DFT results

Q: What does DFT-r2SCAN give for Ga2ZrO5 in Pbam?
A: The ΔE$_f$ is -2.6 eV/atom.

Task: estimate the DFT-r2SCAN result for Ca3MnC in Pmmm.
Answer: ΔE$_f$ 0.0 eV/atom

Task: estimate the DFT-r2SCAN result for SrTiN$_2$ in P2$_1$/c.
Answer: ΔE$_f$ -1.4 eV/atom

Q: What does r2SCAN+rVV10 give for Ti2AuZnSb3 in Aem2?
A: The ΔE$_f$ is -0.4 eV/atom.